Calculated properties

Formula; Case; Method; Remark; Core-level Hf 4f7/2 binding energy (from the vacuum level of the adsorbate-free surface, calibrated to one measured line) [eV]
fluorinated monoclinic HfO2(-111), with 18.3 F per nm²; "surface Hf atom (bonded to 3 O, 4 F and H; 2.1 Å below the adsorbate-free surface's top heavy atom) beside intact adsorbed SiH2(NHtBu)2, coverage 0.76 per nm²"; r2SCAN ΔSCF on r2SCAN+rVV10 geometries; "its lab check passed, but had no case like this; the surface is metastable, as it has a lower form; its calibration, in a metal, may not carry over; a bond of the surface opens; less sure, as electrons probably drifted into a level that the hole pulls down; less sure for a transition metal in a compound"; 24.30